Simulation summary

## monoclinic Ni2Co2Mn (C2/m, No. 12)
LDA results
remark: doubtful: it includes the strain energy of another functional's geometry
ΔE_mix vs. I4/m MnNi4 and I4/m MnCo4: 30.26 meV per atom